When the reaction RuO4 → RuO3* + O* at a full inhibitor layer of butylamine (bound by BuNH2 → C4H10N* + ½ H2; 6.1 per nm²) on Cu(111) (clean surface) (surface cell area 1.48 nm²) is calculated with optB88-vdW//r2SCAN+rVV10 (remark: not checked against measurements), the reaction energy with the products still adsorbed, referenced to the separated reactants is -1.12 eV.